DFT results

formula & space group & case & method & result \\
\hline
LaIr2GeP & #129 & - & r²SCAN & lanthanum electric field gradient (Vzz) 6.05 ×10²¹ V/m²; η of the EFG at La 0.00; magnitude of CQ(La) 30.1 MHz; highest NQR transition frequency for La 6.46 MHz; germanium electric field gradient (Vzz) -6.83 ×10²¹ V/m²; η of the EFG at Ge 0.00 \\
lithium lutetium chloride (LiLuCl4) & #13 & - & r2SCAN+rVV10 shifted to the HSE06 gap & refractive index at 589 nm in a direction 31° from the a axis 1.79; refractive index nb at 589 nm 1.80; refractive index at 589 nm at 32° to the c axis 1.82 \\
CaPd4Zn2In & R-3m & - & r²SCAN & Pd 4d orbital occupancy per atom 9.5; normalized first moment of the occupied Pd 4d projected density of states about EF -3.10 eV; Zn 3d orbital occupancy per atom 10; normalized first moment of the occupied Zn 3d projected density of states about EF -7.32 eV; In 5s orbital occupancy per atom 1.2; normalized first moment of the occupied In 5s projected density of states about EF -6.52 eV \\
La7VO7Se5 & #63 & - & HSE & theoretical min. direct gap 2.35 eV \\
potassium lutetium cobalt oxide (KLuCoO3) & #63 & - & HSE & theoretical VBM–CBM gap 3.54 eV \\
cesium chromium iodide (Cs2CrI4) & #139 & - & r2SCAN+U+rVV10 & magnetic moment at the Cr site 3.84 μB \\
Mg3PdAl3Sn2 & P-62m & - & r²SCAN & NN Pd–Al separation 2.61 Å; NN Mg–Pd separation 2.68 Å; NN Al–Sn separation 2.82 Å \\
TaVCrRu & P4mm & 99Ru Mössbauer spectrum & r²SCAN & isomer shift (IS) at the Ru site relative to Ru metal 0.06 mm/s; e²qQ for Ru -0.12 mm/s; ruthenium electric field gradient (Vzz) -1.59 ×10²¹ V/m²; η of the EFG at Ru 0.00 \\
NbSiP & #129 & - & r²SCAN & modulus of rigidity 95.0 GPa; E-modulus 241 GPa; Poisson ratio 0.27; ρ 5.54 g cm⁻³; bulk modulus B 174 GPa; universal elastic anisotropy index 1.3 \\
scandium zirconium antimonide (Sc2Zr3Sb3) & #193 & - & r²SCAN & magnitude of CQ(Zr) 17.2 MHz; highest NQR transition frequency for Zr 5.15 MHz; antimony electric field gradient (Vzz) 10.7 ×10²¹ V/m²; η of the EFG at Sb 0.73; magnitude of CQ(Sb) 140 MHz; highest NQR transition frequency for Sb 38.8 MHz \\
Heusler Ru2TiGa & #225 & - & r²SCAN & elastic constant C11 342 GPa; elastic constant C12 177 GPa; elastic constant C44 111 GPa \\
iron indium zirconium selenide (FeInZrSe3) & #63 & - & r²SCAN & NN Fe–Se separation 2.42 Å; NN Zr–Se separation 2.74 Å; NN In–Se separation 3.25 Å \\
silver cadmium oxide (Ag2CdO4) & #88 & - & r2SCAN shifted to the HSE06 gap & refractive index n (λ → ∞) 2.78; ion-clamped dielectric constant 7.73; real refractive index (589 nm) 3.21; birefringence in the long-wavelength limit 0.368; birefringence at 589 nm 0.399; direct absorption onset at α = 1 μm⁻¹ 2.19 eV \\
manganese cobalt silicide (Mn3Co3Si2) & #160 & - & r²SCAN & bulk modulus 166 GPa \\
tantalum ruthenium silicide (Ta2RuSi2) & #127 & - & r²SCAN & Ta-5d N(EF) per eV per Ta atom 0.29; Ru-4d N(EF) per eV per Ru atom 0.089; Si-3p N(EF) per eV per Si atom 0.016 \\
K4Mg3H10 & I4/mmm & - & r²SCAN & ΔE(VB1–VB2) 0.15 eV \\
cesium manganese oxide (CsMn4O8) & #12 & - & r2SCAN+U & bulk modulus 54 GPa \\
calcium nickel platinum arsenide (Ca2Ni3PtAs4) & #115 & - & r²SCAN & Ni 3d orbital occupancy per atom 8.9; normalized first moment of the occupied Ni 3d projected density of states about EF -2.05 eV; Pt 5d orbital occupancy per atom 9.0; normalized first moment of the occupied Pt 5d projected density of states about EF -3.81 eV; As 4s orbital occupancy per atom 1.7; normalized first moment of the occupied As 4s projected density of states about EF -11.72 eV \\
Li2PtAu5 intermetallic & #139 & - & r²SCAN & DOS(EF) 0.22 per eV per atom \\
radium strontium aluminum oxide (RaSrAl4O8) & #44 & - & r²SCAN & ΔE(VB1–VB2) 0.03 eV \\
EuCu9Sn4 intermetallic & #140 & - & r²SCAN & total magnetic moment per atom 0.50 Bohr magnetons per atom \\
Cs2PdH2 & Pnnm & - & r2SCAN+rVV10 & cesium electric field gradient (Vzz) 11.4 ×10²¹ V/m²; η of the EFG at Cs 0.11; magnitude of CQ(Cs) 0.942 MHz; highest NQR transition frequency for Cs 0.202 MHz; hydrogen electric field gradient (Vzz) 0.85 ×10²¹ V/m²; η of the EFG at H 0.02 \\
LaAuAl intermetallic & #44 & - & r²SCAN & bulk modulus 75 GPa \\
gallium iridium sulfide (GaIrS) & #31 & - & r²SCAN & NN Ir–S separation 2.30 Å; NN Ga–Ir separation 2.45 Å \\